{"formula": "W impurity at the Σ9 (114)[1-10] symmetric tilt grain boundary in body-centered cubic Mo", "case": "one solute atom per 0.84 nm²", "xc": "r²SCAN", "remark": "this method missed its lab check", "E_seg,min (from a bulk Mo substitutional site, negative if bound) [eV]": 0.01}